First-principles data

1. SiGe (#216), primary Ge recoil, PKA bonded to 4 Si, 144-atom supercell, 0 K, recoil along [-0.08 -1 -0.75], 33° from the direction to a bonded neighbor, impact parameter 0.6 Å relative to the Ge atom 3.9 Å ahead: r2SCAN molecular dynamics peak kinetic energy of any non-PKA atom (17.2 eV recoil) 4.1 eV, peak kinetic energy of any non-PKA atom (20.6 eV recoil) 4.8 eV, peak kinetic energy of any non-PKA atom (24.8 eV recoil) 5.6 eV, peak kinetic energy of any non-PKA atom (29.7 eV recoil) 6.4 eV, peak kinetic energy of any non-PKA atom (35.7 eV recoil) 8.5 eV, peak kinetic energy of any non-PKA atom (42.8 eV recoil) 11.5 eV
2. Heusler Pd2ScAl, r2SCAN-optimized geometry: r²SCAN (remark: the lattice has imaginary phonons at 295 K in one or more functionals) ballistic conductance per unit area across the (001) plane 0.682 ×10¹⁵ S/m², ballistic conductance per unit area across the (110) plane 0.785 ×10¹⁵ S/m², ballistic conductance per unit area across the (111) plane 0.853 ×10¹⁵ S/m²